First-principles data

YMg2Co9 [R-3m]; DFT (r2SCAN); Drude plasma frequency: 3.96 eV; Fermi velocity v<sub>F</sub> (rms): 3.59 ×10⁵ m/s; ρ<sub>0λ</sub> product: 14.4 ×10⁻¹⁶ Ω m²; lowest Drude plasma frequency: 3.68 eV; largest intraband plasma frequency: 4.10 eV; product of resistivity and electron mean free path along the most favourable axis: 12.8 ×10⁻¹⁶ Ω m²
tetragonal Zn<sub>4</sub>Mg<sub>8</sub>Ca [I4/mmm]; DFT (r2SCAN); Drude plasma frequency: 5.25 eV; Fermi velocity v<sub>F</sub> (rms): 8.08 ×10⁵ m/s; ρ<sub>0λ</sub> product: 15.4 ×10⁻¹⁶ Ω m²; lowest Drude plasma frequency: 4.87 eV; largest intraband plasma frequency: 5.95 eV; product of resistivity and electron mean free path along the most favourable axis: 13.0 ×10⁻¹⁶ Ω m²
hexagonal Al<sub>2</sub>Zn<sub>3</sub>Pd<sub>3</sub> [P-62m]; DFT (r2SCAN); Drude plasma frequency: 5.69 eV; Fermi velocity v<sub>F</sub> (rms): 8.80 ×10⁵ m/s; ρ<sub>0λ</sub> product: 13.9 ×10⁻¹⁶ Ω m²; lowest Drude plasma frequency: 5.58 eV; largest intraband plasma frequency: 5.91 eV; product of resistivity and electron mean free path along the most favourable axis: 11.3 ×10⁻¹⁶ Ω m²
orthorhombic Hg<sub>4</sub>K<sub>3</sub> [Immm]; DFT (r2SCAN); Drude plasma frequency: 3.64 eV; Fermi velocity v<sub>F</sub> (rms): 5.96 ×10⁵ m/s; ρ<sub>0λ</sub> product: 24.5 ×10⁻¹⁶ Ω m²; lowest Drude plasma frequency: 2.74 eV; largest intraband plasma frequency: 4.45 eV; product of resistivity and electron mean free path along the most favourable axis: 16.5 ×10⁻¹⁶ Ω m²